Computed values

Cd2MgS3 in P3m1 (+3.6% biaxial strain in the (0001) plane) was studied in GLLB-SC, where its electron band mass equals 0.21 m0.
orthorhombic GaInBN3 in Cmcm, orthorhombic was studied in rev-vdW-DF2, where its electron band mass equals 0.23 m0.
CuY3S3TeSe in P-6 was studied in PBEsol, where its electron band mass equals 0.96 m0.
Within PBE, orthorhombic Pb2ZrSiO6 in Amm2, orthorhombic is found to have an electron band mass of 0.33 m0.
Within PBE, monoclinic KFeCr2O8 in C2/m, monoclinic (biaxially strained by +2% in the (001) plane, cell otherwise fixed) (remark: doubtful) is found to have an electron band mass of 1.19 m0.
cubic Zn3P2 in Ia-3, cubic was studied in r2SCAN (remark: doubtful), where its electron band mass equals 0.26 m0.
Within rVV10, Ga6P4SbAs in Cm is found to have an electron band mass of 0.08 m0.
Within GFN1-xTB (tight binding), hexagonal WMoS2Se2 in P-6m2, hexagonal (+0.5% [1-100] uniaxial strain) (remark: doubtful: it relaxed to a cell whose proportions differ from the given one's by over 8%) is found to have an electron band mass of 0.82 m0.
Within LDA, orthorhombic HfGeO4 in Cmmm, orthorhombic is found to have an electron band mass of 0.32 m0.
Within optB88-vdW, monoclinic Ge3Sn3N8 in Pm, monoclinic (remark: doubtful: the gap is so narrow that the bands may be inverted) is found to have an electron band mass of 0.14 m0.
trigonal MgMnSe2 in P-3m1, trigonal was studied in SCAN (remark: not the ground state), where its electron band mass equals 0.69 m0.
Within PBEsol, trigonal Ga5AlN6 in P31m, trigonal is found to have an electron band mass of 0.20 m0.
Within optB88-vdW, a 2D slab of Sc2SeTe2 (uniaxial strain εyy = +3%, y in-plane and ⊥ shortest lattice vector) (remark: doubtful) is found to have an electron band mass of 0.58 m0.
Within PBEsol, a 2D slab of MoSSe is found to have an electron band mass of 0.61 m0.
rhombohedral Mg2Zn3S5 in R3m, rhombohedral was studied in PBE, where its electron band mass equals 0.20 m0.
Within LDA (VWN), cubic perovskite CaSnO3 is found to have an electron band mass of 0.20 m0.
monoclinic Al2Ga2P3As in Pm, monoclinic (-0.8% [100] uniaxial strain) was studied in r2SCAN+D4, where its electron band mass equals 0.30 m0.
Within PBEsol, monoclinic Al4As3Sb in Cm, monoclinic is found to have an electron band mass of 0.11 m0.
Within PBE, a 2D slab of SnCdS2 (in the unit cell of SnCdSe2) is found to have an electron band mass of 0.40 m0.
Within PBEsol, monoclinic WGePbO6 in P2, monoclinic (at a pressure of 0.5 GPa) is found to have an electron band mass of 1.53 m0.
In3AlO6 in R3 (+1.5% biaxial strain in the (11-20) plane) was studied in PBEsol, where its electron band mass equals 0.20 m0.
monoclinic GeSiN2O in Cc, monoclinic (biaxial ε∥ = +1%, (100) plane) was studied in PBE, where its electron band mass equals 0.42 m0.
Within RPBE+D3, monoclinic Hg2ZnTe3 in C2, monoclinic (biaxial ε∥ = +1%, (001) plane) is found to have an electron band mass of 0.25 m0.
Within PBE, spinel ZnSc2O4 is found to have an electron band mass of 0.42 m0.
monoclinic GaSc2BN4 in Pm, monoclinic (in the unit cell of GaAl2BN4) was studied in r2SCAN, where its electron band mass equals 0.60 m0.
orthorhombic Sn2SiGeO8 in Immm, orthorhombic (biaxial ε∥ = -2.25%, (001) plane) was studied in PBEsol, where its electron band mass equals 0.26 m0.
rhombohedral GaAlP2 in R3m, rhombohedral (at a pressure of 3 GPa) was studied in PBEsol (remark: doubtful: the k-points may have missed a band edge, or a crossing of bands), where its electron band mass equals 0.38 m0.
Within r2SCAN, laurite (RuS2) is found to have an electron band mass of 0.36 m0.
tetragonal Sc2CH2 in I-4m2, tetragonal was studied in PBEsol, where its electron band mass equals 2.04 m0.
Within r2SCAN+D3(BJ), In2SeS in P-6m2 (+2% biaxial strain in the (0001) plane, other dimensions held) is found to have an electron band mass of 0.14 m0.
trigonal TiSnS4 in P-3m1, trigonal was studied in rev-vdW-DF2, where its electron band mass equals 0.68 m0.
Within PBEsol, cubic ZnSe is found to have an electron band mass of 0.09 m0. When ZnSe (F-43m) is measured, the electron mass is 0.17 m_e (cubic).